Simulation summary

* FeNiPt4Ga2 in P4/mmm: DFT (r2SCAN) magnetic moment 0.33 Bohr magnetons per atom
* Ca5Ag2Ge in I4/mcm: DFT (r2SCAN) mean imaginary part of the interband dielectric function from 800 to 2500 nm 34
* Al2 Cu3 Ni1 in Cmmm, #65: DFT (r2SCAN) average volume per atom 12.1 Å³/atom
* La5 N1 S4 in R-3m, #166: DFT (r2SCAN) La 5d electron count per atom (filled states) 1.8, DOS-weighted average of E − E_F over occupied La 5d states -3.00 eV, La 4f electron count per atom (filled states) 0.2, DOS-weighted average of E − E_F over occupied La 4f states -2.51 eV, N 2p electron count per atom (filled states) 4.0, DOS-weighted average of E − E_F over occupied N 2p states -2.65 eV